We ran WC on MgSn3Se4 (magnesium tin selenide) (space group Pm-3m) (remark: doubtful: the cell and its end members may not have kept one structure) and found that its energy of mixing from SnSe and MgSe in the Fm-3m structure is 54.23 meV/atom.